Simulation summary

PBEsol predicts that wurtzite GaN with 16.7% B on the cation sublattice ((0001) film, equibiaxial strain -1%, one SQS realization, cell contents Ga₄₀B₈N₄₈) (remark: the same calculation in r2SCAN+rVV10 missed its lab check) has an ε∞ perpendicular to c of 5.70 and an out-of-plane optical dielectric constant (parallel to c) of 6.08.